Formula & Theory & Remark & Zero-frequency dielectric constant \\
\hline
amorphous SiCaO$_x$N$_y$ (Si:Ca = 63:37, O:N = 52:48) & DFT-r2SCAN & a learned potential made the glass & 10.6 \\